First-principles data

With r²SCAN+rVV10, we obtain for Mo3Te8Ti in Cm, #8 a density of electronic states g(E) within roughly 0.4 eV on either side of the Fermi level of 0.427 states/eV per atom.